Calculated properties

Q: What does DFT-r2SCAN give for La6SnO12 in P-1?
A: The single-crystal elastic constant C45 is 7.4 GPa, the single-crystal elastic constant C46 is 1.5 GPa and the single-crystal elastic constant C56 is 10.3 GPa.

Q: What does DFT-r2SCAN give for RbSiH3 in P21/m?
A: The single-crystal elastic constant C11 is 22.4 GPa, the single-crystal elastic constant C12 is 11.2 GPa, the single-crystal elastic constant C13 is 3.6 GPa, the single-crystal elastic constant C22 is 20.1 GPa, the single-crystal elastic constant C23 is 3.6 GPa and the single-crystal elastic constant C33 is 27.6 GPa.

Task: estimate the DFT-r2SCAN result for CoPd12Cu6 in R-3.
Answer: magnetic moment per atom 0.0 Bohr magnetons per atom

Task: estimate the DFT-r2SCAN result for CaAu6Zn4 in P-6m2.
Answer: mean atoms-in-molecules (AIM) charge on Ca 1.48 e, mean atoms-in-molecules (AIM) charge on Au -0.57 e and mean atoms-in-molecules (AIM) charge on Zn 0.49 e

Task: estimate the r²SCAN+rVV10 result for Pb9TiO11 in P4.
Answer: single-crystal elastic constant C16 -31.2 GPa

Task: estimate the DFT-HSE06 result for V2MoTe2Se4 in P3m1.
Answer: calculated E_g 0.0 eV

Q: What does r²SCAN+rVV10 give for C14H17NO3 in Cc?
A: The EFG tensor eigenvalue V_zz for N is -4.39 ×10²¹ V/m², the quadrupole asymmetry parameter for nitrogen is 0.67, the size of the N NMR quadrupolar coupling C_Q is 2.17 MHz and the highest nuclear quadrupole resonance frequency of nitrogen is 1.99 MHz.

Q: What does r²SCAN shifted to the HSE06 gap give for Na4FeH6 in P4/mnc?
A: The ordinary refractive index at 589 nm is 1.76 and the refractive index along the c axis at 589 nm is 1.74.

Q: What does r²SCAN+rVV10 give for MnInTiTe3 in P21/m?
A: The nearest-neighbour bond length d(Mn–Te) is 2.63 Å, the nearest-neighbour bond length d(Ti–Te) is 2.83 Å and the nearest-neighbour bond length d(In–Te) is 3.34 Å.

Task: estimate the DFT-r2SCAN result for Sr2LaTaO6 in C2/m.
Answer: O 2p orbital occupancy per atom 5.0 and normalized first moment of the occupied O 2p projected density of states about the VBM -1.60 eV

Q: What does r²SCAN+rVV10 give for K3Y2PaTe6 in C2/m?
A: The E_form is -1.5 eV per atom.

Q: What does DFT-r2SCAN give for K2AmP4O12 in I-4?
A: The magnetic moment per atom is 0.4 Bohr magnetons per atom.

Task: estimate the r²SCAN+rVV10 result for Pu2Br4Cl in R-3m.
Answer: magnetization 0.58 T and spin polarization of the density of states at the Fermi level 100 %

Task: estimate the DFT-r2SCAN result for C15 NpIr2 (remark: metallic, and in good metals electrons carry most of the heat).
Answer: ratio of bulk to shear moduli (K/G) 2.31, longitudinal sound velocity v_L 4.18 km/s, S-wave velocity V_S 2.19 km/s, average sound speed v_avg 2.45 km/s, T_Debye 278 K and amorphous limit of the lattice thermal conductivity 0.69 W m⁻¹ K⁻¹

Q: What does DFT-r2SCAN give for Hf4MoZn3 in P4/mmm?
A: The Hf 5d orbital occupancy per atom is 3.4, the occupied Hf 5d band center relative to the Fermi level is -1.82 eV, the Mo 4d orbital occupancy per atom is 5.5, the occupied Mo 4d band center relative to the Fermi level is -1.61 eV, the Zn 3d orbital occupancy per atom is 9.9 and the occupied Zn 3d band center relative to the Fermi level is -7.24 eV.

Task: estimate the DFT-r2SCAN result for ScCo4Al3 in P4/mmm.
Answer: shear modulus 114 GPa, Young's modulus 271 GPa, ν 0.18, crystallographic density D_x 6.08 g/cm3, bulk modulus of elasticity 143 GPa and universal anisotropy index A^U 0.05

Task: estimate the r²SCAN shifted to the HSE06 gap result for SnF3 in C2/c.
Answer: threshold energy for direct absorption of 1 per micrometer 5.15 eV, calculated absorption onset energy minus bandgap 0.20 eV, threshold energy for direct absorption of 10 per micrometer 5.30 eV, α_direct at λ = 589 nm 0.00 per μm and photovoltaic efficiency limit of a 0.5 μm film from direct optical transitions 0.0 %

Q: What does r²SCAN+rVV10 give for Cs3Er2NpS6 in C2/m?
A: The electron effective mass at 11° from the a axis is 0.45 m0, the m_e* along b is 0.48 m0 and the electron effective mass at 11° from the normal to the ab plane is 0.61 m0.

Q: What does DFT-r2SCAN give for Mg3PtCu2 in P-3m1?
A: The R at λ = 450 nm is 71 %, the R at λ = 550 nm is 75 %, the R at λ = 633 nm is 76 % and the R at λ = 650 nm is 76 %.

Task: estimate the DFT-r2SCAN result for Ba2Mg15Al2 in R-3m.
Answer: average Bader volume per Ba atom 31.8 Å^3, average Bader volume per Mg atom 16.7 Å^3 and average Bader volume per Al atom 39.2 Å^3

Task: estimate the DFT-r2SCAN result for Na4AlSbO6 in C2.
Answer: energy above the ground-state hull 20 meV/atom, atomization energy per atom 4.43 eV per atom, crystallographic density D_x 4.26 g/cm3 and heat of formation with spin-orbit effects included -2.135 eV per atom

Q: What does DFT-r2SCAN give for Rh2Pt8Sb in C2/m?
A: The (ρλ)_max (worst transport axis) is 15.2 ×10⁻¹⁶ Ω m² and the transport spin polarization is 22 %.

Task: estimate the r²SCAN+U+rVV10 result for CsPbCo2Br8 in R-3.
Answer: absolute local spin moment on Co including SOC 2.54 μB and total spin moment (SOC included) 5.30 μB per formula unit

Task: estimate the DFT-r2SCAN result for B2 ScIr in Pm-3m.
Answer: average Bader volume per Sc atom 9.4 Å^3 and average Bader volume per Ir atom 23.7 Å^3

Task: estimate the DFT-r2SCAN result for HfZr12Bi3 in Pmmm.
Answer: Bi 6p orbital occupancy per atom 3.6 and occupied Bi 6p band center relative to the Fermi level -3.69 eV

Q: What does DFT-r2SCAN give for Y4FeB14 in P4/mnc?
A: The N(E_F) is 0.19 per eV per atom.

Task: estimate the DFT-r2SCAN result for Mg5Ta3N8 in R-3m.
Answer: colour parameter L* 53, colour parameter a* -2, colour coordinate b* -8 and colour coordinate C* (CIELAB) 8

Q: What does DFT-r2SCAN give for K2Hf2O5 in Pnna?
A: The energy above the ground-state hull is 5 meV/atom, the atomization energy per atom is 6.30 eV per atom, the crystallographic density D_x is 6.33 g/cm3 and the heat of formation with spin-orbit effects included is -3.115 eV per atom.

Task: estimate the r²SCAN + SOC result for RbSn(SO4)2 in P-3.
Answer: spin-only magnetisation 0.06 T

Task: estimate the r²SCAN+rVV10 result for K3Ce3PaSe8 in R-3m.
Answer: magnetic moment per atom 0.3 Bohr magnetons per atom

Q: What does DFT-r2SCAN give for B2 CoAl in Pm-3m?
A: The interband imaginary permittivity ε″ at 3 eV is 10 and the interband imaginary permittivity ε″ at 5 eV is 8.3.

Task: estimate the DFT-r2SCAN result for Na3Np3PuS8 in R-3m.
Answer: magnetization 0.49 T and spin polarization of the density of states at the Fermi level 100 %